Simulation summary

MS-B86bl gives Pb3Sn3Se2Te4 [C2/m] (remark: doubtful: it includes the strain energy of another functional's geometry) a formation energy from the elements of -0.34 eV atom⁻¹.